DFT results

r2SCAN+rVV10 gives CoCp2 adsorbed on bare Pd(111) (molecularly adsorbed at 0.95 per nm²) (remark: this method missed its lab check; partly dissociated, with a bond stretched by over 18%) an adsorption energy (negative if bound) of -2.27 eV.
HSE06-D3//r2SCAN+rVV10 predicts that SiF4 adsorbed on low-cristobalite SiO2(101) with a surface F density of 4.9 nm⁻² (molecularly adsorbed at 0.61 per nm²) (remark: not checked against measurements) has an adsorption energy (negative if bound) of -0.27 eV.
HSE06-D3//r2SCAN+rVV10 predicts that SiH(NMe2)3 adsorbed on bare MgO(100) (molecularly adsorbed at 0.71 per nm²) (remark: not checked against measurements) has an adsorption energy (negative if bound) of -1.20 eV.
rev-vdW-DF2//r2SCAN+rVV10 predicts that Zr(NMe2)4 adsorbed on bare GaN(10-10) (molecularly adsorbed at 0.55 per nm²) (remark: not checked against measurements; partly dissociated, with a bond stretched by over 18%) has an adsorption energy (negative if bound) of -4.24 eV.
rev-vdW-DF2 predicts that MoO2(acac)2 adsorbed on Mo(110) precovered with 9.1 CO per nm² (1.75 nm² cell, acac: acetylacetonate) (remark: this method missed its lab check on clean surfaces) has an adsorption energy E_ads (negative = bound) of -3.78 eV.
r2SCAN+rVV10 gives AlMe2(OiPr) adsorbed on chlorinated monoclinic HfO2(-111), with 2.3 terminal Cl and 6.9 bridging Cl per nm² (coverage 0.76 per nm², intact) (remark: not checked against measurements; counts from the monomer, though the vapour can be largely dimers) an adsorption energy (negative if bound) of -0.85 eV.
RPBE//rev-vdW-DF2 gives adsorbed MoI4 on the silicon-terminated (110) surface of Mo3Si already bearing 7.4 CH3 per square nanometer (slab area 1.35 × 10⁻¹⁴ cm² per cell) (remark: the same calculation in rev-vdW-DF2 missed its lab check on clean surfaces; the layer has a lower arrangement that the search missed) an adsorption energy E_ads (negative = bound) of 0.23 eV.
optB88-vdW//rev-vdW-DF2 predicts that Cu(acac)2 adsorbed on Al-terminated θ-CuAl2(001) precovered with 16.4 H per nm² (1.83 nm² cell, acac: acetylacetonate) (remark: the same calculation in rev-vdW-DF2 missed its lab check on clean surfaces; the surface itself rearranges; the layer rearranges into a higher form than its reference, and a lower one may exist; may include a further rebuilding of the surface) has an adsorption energy E_ads (negative = bound) of -4.46 eV.
r2SCAN+rVV10 gives aniline adsorbed on TiN(111), with a full layer of F in the places of the next N (molecularly adsorbed at 1.08 per nm²) (remark: not checked against measurements; an idealized termination) an adsorption energy (negative if bound) of -0.58 eV.
rev-vdW-DF2 predicts that Ru(C6H6)(chd) adsorbed on Al-terminated RuAl(100) precovered with 1.2 chd per nm² (1.61 nm² cell, chd: 1,3-cyclohexadiene) (remark: this method missed its lab check on clean surfaces) has an adsorption energy E_ads (negative = bound) of -0.78 eV and a weakening of adsorption relative to the clean surface (positive if weaker) of -0.15 eV.
r2SCAN+rVV10//rev-vdW-DF2 gives H2O* on Al-terminated D0₂₃ (tI16) ZrAl3(110) (remark: the same calculation in rev-vdW-DF2 missed its lab check) an adsorption energy E_ads (negative = bound) of -0.68 eV.
optB88-vdW//rev-vdW-DF2 gives SiCl2* on SiCl-precovered Ni-terminated δ-Ni2Si(100) (cell axes ordered b < a < c, 5.7 SiCl per nm²) (slab area 1.05 × 10⁻¹⁴ cm² per cell) (remark: the same calculation in rev-vdW-DF2 missed its lab check on clean surfaces; the layer rearranges into a higher form than its reference, and a lower one may exist) an adsorption energy E_ads (negative = bound) of -2.19 eV and a weakening of adsorption relative to the clean surface (positive if weaker) of 0.37 eV.